DFT results

Formula; Space group; Functional; Result
ScTiCu4Al2; P4/mmm, No. 123; r²SCAN; "electrons per atom (filled shells, Al 3p) 2.9; band centre from the Fermi level (filled shells, Al 3p) -3.31 eV"
Ba3Fe2ScO9; P-3m1, No. 164; r2SCAN+U; "electrons per atom (filled shells, O 2p) 5.1; band centre from the Fermi level (filled shells, O 2p) -1.94 eV"
C9H9N5O; P-1; r2SCAN+rVV10; "electrons per atom (filled shells, C 2p) 2.6; band centre from the valence band top (filled shells, C 2p) -5.38 eV; electrons per atom (filled shells, H 1s) 0.6; band centre from the valence band top (filled shells, H 1s) -6.88 eV; electrons per atom (filled shells, O 2p) 4.7; band centre from the valence band top (filled shells, O 2p) -3.79 eV"
CaMg4Zn2; Cmmm, No. 65; r²SCAN; "electrons per atom (filled shells, Zn 3d) 10; band centre from the Fermi level (filled shells, Zn 3d) -7.43 eV"
LaFe2B6; Immm; r²SCAN; "electrons per atom (filled shells, La 5d) 2.1; band centre from the Fermi level (filled shells, La 5d) -4.34 eV; electrons per atom (filled shells, La 4f) 0.3; band centre from the Fermi level (filled shells, La 4f) -2.09 eV; electrons per atom (filled shells, Fe 3d) 6.7; band centre from the Fermi level (filled shells, Fe 3d) -2.98 eV"
Zr5Ge2As2; Cmce, No. 64; r²SCAN; "electrons per atom (filled shells, As 4s) 1.5; band centre from the Fermi level (filled shells, As 4s) -11.74 eV; electrons per atom (filled shells, As 4p) 3.7; band centre from the Fermi level (filled shells, As 4p) -3.81 eV"
Y2AuSn; P2_1/m, No. 11; r²SCAN; "electrons per atom (filled shells, Sn 5p) 3.4; band centre from the Fermi level (filled shells, Sn 5p) -2.22 eV"
TlC3ON3; C2/c, No. 15; r²SCAN; "electrons per atom (filled shells, O 2p) 4.3; band centre from the valence band top (filled shells, O 2p) -4.27 eV; electrons per atom (filled shells, N 2p) 3.3; band centre from the valence band top (filled shells, N 2p) -4.74 eV"
Pd8SnSb2; Cm, No. 8; r²SCAN; "electrons per atom (filled shells, Pd 4d) 9.4; band centre from the Fermi level (filled shells, Pd 4d) -2.94 eV; electrons per atom (filled shells, Sn 5s) 1.4; band centre from the Fermi level (filled shells, Sn 5s) -8.08 eV; electrons per atom (filled shells, Sn 5p) 2.5; band centre from the Fermi level (filled shells, Sn 5p) -3.88 eV"
Ti5TaC3; C2/m, No. 12; r²SCAN; "electrons per atom (filled shells, Ti 3d) 2.8; band centre from the Fermi level (filled shells, Ti 3d) -1.90 eV; electrons per atom (filled shells, Ta 5d) 3.9; band centre from the Fermi level (filled shells, Ta 5d) -2.49 eV; electrons per atom (filled shells, C 2p) 3.4; band centre from the Fermi level (filled shells, C 2p) -3.56 eV"
Y2Pd3AuGe4; P-4m2, No. 115; r²SCAN; "electrons per atom (filled shells, Ge 4s) 1.4; band centre from the Fermi level (filled shells, Ge 4s) -9.11 eV; electrons per atom (filled shells, Ge 4p) 2.9; band centre from the Fermi level (filled shells, Ge 4p) -3.55 eV"
Ag2MgSiS4; I-4, No. 82; r²SCAN; "electrons per atom (filled shells, Ag 4d) 9.9; band centre from the valence band top (filled shells, Ag 4d) -2.81 eV; electrons per atom (filled shells, Si 3p) 2.2; electrons per atom (filled shells, S 3p) 5.0; band centre from the valence band top (filled shells, S 3p) -2.97 eV"
MgCo2B6; Immm, No. 71; r²SCAN; "electrons per atom (filled shells, Co 3d) 7.8; band centre from the Fermi level (filled shells, Co 3d) -2.76 eV; electrons per atom (filled shells, B 2p) 2.7; band centre from the Fermi level (filled shells, B 2p) -5.49 eV"
C30H26MnN4O4S2; P-1, No. 2; r2SCAN+rVV10; "electrons per atom (filled shells, C 2p) 2.6; band centre from the valence band top (filled shells, C 2p) -6.06 eV; electrons per atom (filled shells, O 2p) 4.4; band centre from the valence band top (filled shells, O 2p) -5.67 eV; electrons per atom (filled shells, S 3p) 4.3; band centre from the valence band top (filled shells, S 3p) -2.84 eV"
Ta2S; P4/nmm, No. 129; r2SCAN+rVV10; "electrons per atom (filled shells, Ta 5d) 4.0; band centre from the Fermi level (filled shells, Ta 5d) -2.85 eV; electrons per atom (filled shells, S 3p) 4.4; band centre from the Fermi level (filled shells, S 3p) -5.88 eV"
Sr4BiNTe; Cmcm, No. 63; r2SCAN+rVV10; "electrons per atom (filled shells, Te 5s) 1.8; band centre from the valence band top (filled shells, Te 5s) -11.39 eV; electrons per atom (filled shells, Te 5p) 5.3; band centre from the valence band top (filled shells, Te 5p) -3.10 eV"